GeSiO4 (P21) by revPBE+D3 (remark: doubtful: it includes the strain energy of another functional's geometry) -> formation energy -2.03 eV atom⁻¹
orthorhombic CsNa5S6 (Amm2, #38) by LDA -> V/N 23.6 A^3/atom
cubic Sr7CaZr8O24 (Pm-3m, #221) by GGA-PBEsol (remark: doubtful: it includes the strain energy of another functional's geometry) -> formation energy -3.32 eV atom⁻¹
antifluorite Rb2S (Fm-3m) by GW (G0W0@LDA) -> computed bandgap 3.62 eV
trigonal CSi3 (P-3m1, #164) by GFN1-xTB (tight binding) -> V/N 16.3 A^3/atom
HfZr3O8 (R-3m), at 7.5 GPa by GGA-PBE -> unit-cell parameter a 3.576 Å, lattice constant c 35.05 Å, crystallographic density D_x 7.444 g cm⁻³, ⟨d_NN⟩ 2.186 Å
K2ClBr (P4/mmm) by GGA-PBE -> m_e* 0.42 m₀
monoclinic Bi3SbTe6 (Pm, #6), +3% biaxial strain in the (001) plane, other dimensions held by SevenNet-0+D3(BJ) (machine-learned potential) -> ΔE vs. the undeformed cell 13.94 meV per atom, average in-plane stress (tensile positive) 2.007 GPa
AuAg2Bi2 (Cmce), -2.4% biaxial strain in the (100) plane by r²SCAN -> ΔE vs. the undeformed cell 12.13 meV per atom, average in-plane stress (tensile positive) -3.843 GPa
hexagonal MgZn2O3 (P6_3mc, #186), on the lattice of CdZn2O3 by GGA-PBEsol -> Voigt–Reuss–Hill shear modulus 48.12 GPa, E_VRH 121.4 GPa, C11 157.8 GPa, C12 60.30 GPa, C13 40.69 GPa
GeCdS2 (P4/mmm) by rVV10 -> average DOS within approximately ±0.2 eV of the Fermi level 0.070 states/eV per atom, Voigt–Reuss–Hill shear modulus 36.53 GPa, E_VRH 92.85 GPa, C11 115.2 GPa, C12 54.77 GPa, C13 32.95 GPa
tetragonal Sr2HfRuO6 (I4/m, #87), +2% biaxial strain in the (100) plane by SevenNet-0 (machine-learned potential) -> ΔE vs. the undeformed cell 8.138 meV per atom, average in-plane stress (tensile positive) 4.843 GPa